Calculated properties

Q: What does r²SCAN give for Li₆Np₂O₇ (No. 2)?
A: The hole effective mass along b is 12 m_0.

Task: estimate the r²SCAN result for Na2Cu(SO4)2·6H2O (P21/c).
Answer: hole effective mass along b 50 m_0

Q: What does r²SCAN+rVV10 give for Cs₃PaSe₄ (No. 65)?
A: The hole effective mass along b is 0.84 m_0, the effective mass of holes in the c direction is 1.0 m_0 and the hole eff. mass (a direction) is 1.5 m_0.

Q: What does r²SCAN+rVV10 give for Rb5PSe4F2 (Amm2)?
A: The hole effective mass along b is 2.1 m_0 and the effective mass of holes in the c direction is 6.8 m_0.

Task: estimate the r²SCAN+U+rVV10 result for Cs₃TlMn₂Br₈ (No. 164).
Answer: effective mass of holes in the a–b plane 4.7 m_0 and effective mass of holes in the c direction 6.1 m_0

Task: estimate the r²SCAN+rVV10 result for C₁₅H₁₃ClO₅ (No. 2).
Answer: effective hole mass 19° away from the [101̄] direction 15 m_0

Q: What does r²SCAN+rVV10 give for Mg₂SeBr₂ (No. 164)?
A: The effective mass of holes in the a–b plane is 0.83 m_0.

Q: What does r²SCAN+rVV10 give for Cs3La2PuTe6 (C2/m)?
A: The hole effective mass at 6° from the a axis is 2.9 m_0, the hole effective mass along b is 9.0 m_0 and the effective mass of holes at 6° to the ab-plane normal is 34 m_0.

Task: estimate the r²SCAN+rVV10 result for Ag₂HgSiTeS₃ (No. 8).
Answer: hole effective mass along b 0.40 m_0, effective mass of holes at 23° to the ab-plane normal 1.2 m_0 and hole effective mass at 23° from the a axis 2.2 m_0

Task: estimate the r²SCAN result for Ce₄PuS₁₀ (No. 87).
Answer: effective mass of holes in the a–b plane 11 m_0 and effective mass of holes in the c direction 0.40 m_0

Task: estimate the r²SCAN result for TlInF₃ (No. 139).
Answer: effective mass of holes in the a–b plane 1.9 m_0

Task: estimate the r²SCAN+rVV10 result for Au₂SeCl₂ (No. 2).
Answer: effective hole mass 35° away from the [11̄1] direction 0.32 m_0, effective hole mass 2° away from the [110] direction 0.63 m_0 and effective mass of holes at 18° to the ab-plane normal 4.5 m_0